According to PBE0, rutile TiO2 (-1.5% biaxial strain in the (100) plane) has a computed minimum direct band gap of 4.176 eV. Experimentally, unstrained TiO2 (rutile, P42/mnm) has a smallest direct gap of 3.2 eV.
At the PBEsol level, InAl2F9 (P4/mmm) (at 6 GPa) shows a computed minimum direct band gap of 5.715 eV.
At the HSE06@PBE level, Ga2AlP3 (#119) shows a computed minimum direct band gap of 2.502 eV.
According to PBEsol, Pb2HfTiO6 (P4/mmm) has a computed minimum direct band gap of 2.263 eV.